Computed values

Formula; Space group; Case; Functional; Remark; Result; measured
Ca and Zr co-doped wurtzite Al₀.₇₅Sc₀.₂₅N (2.08% and 2.08% of cation sites, respectively); -; cell and ions relaxed to zero stress, single Al₃₄Sc₁₂ZrCaN₄₈ SQS cell; HSE; not checked against measurements; "lattice constant a 3.245 Å; lattice constant c 5.019 Å"; -
zinc blende boron phosphide; -; -; r²SCAN; -; lattice constant a 4.532 Å; a = 4.538 Å (zincblende, 298 K)
polar orthorhombic (Pca21) ZrO2 with Dy on 6.25% of the cation sites and compensating vacancies on 1.56% of the O sites; -; stress-free, one quasi-random Zr30Dy2O63 cell; LDA; not checked against measurements; "lattice constant a 5.223 Å; lattice constant b 5.032 Å; lattice constant c 5.060 Å"; -
rhombohedral Sn₂Au₇Rb₄; R3̄m; -; r²SCAN; -; "lattice constant a (hexagonal axes) 6.853 Å; lattice constant c (hexagonal axes) 29.185 Å"; -